Crystal, Symmetry, System, Functional, Remark, Result, experimental value
ordered ReS1.5Te0.5, #156, -, PBEsol, doubtful: it includes the strain energy of another functional's geometry, formation energy -0.19 eV per atom, -
Li2 Nb1 O6 Sb1, #148, -, LDA, -, density 5.268 g/cm³; mean distance to the nearest neighbour 1.939 Å; lattice constant a 5.091 Å; lattice constant c 13.67 Å; mean distance from the Sb site to its 6 nearest neighbours 1.977 Å, -
Ca1 Mo1 O6 Sr2, #87, -, LDA, doubtful: it includes the strain energy of another functional's geometry, formation energy -3.07 eV per atom, -
trigonal potassium hexafluorogermanate, -, "+1.5% [0001] uniaxial strain, lateral dimensions fixed", r²SCAN, -, mean electron effective mass 0.68 electron masses, -
O2 Sc2 Te1, #139, -1% strain applied along the [001] axis, PBE, -, "energy relative to the unstrained cell 0.727 meV/atom; uniaxial stress, positive in tension -1.330 GPa", -
Ag1 Pd2 Sn1, #216, -, PBEsol, -, volume 16.4 Å³ per atom, -
defect chalcopyrite CdIn2Se4, I-4, -, PBE, -, mean electron effective mass 0.12 electron masses, CdIn2Se4 (phase not stated): electron mass = 0.15 m_e
boron nitride, -, atomically thin sheet, r²SCAN, -, electron affinity 0.81 eV, -